At the ωB97X-D3(BJ) level, the Ru(CH₃)₂Cl₂···Al(CH₃)₂Cl product complex formed by gas-phase ligand exchange between Ru(CH₃)Cl₃ and Al(CH₃)₃ (multiplicity: singlet) shows a r_Cl–Al (extra reactant–reactant bond) of 2.33 Å, a Mayer bond order of the extra chlorine–aluminum bond connecting the two reactant fragments of 0.52 and a Hirshfeld partial charge summed over the first reactant's atoms of -0.03 e.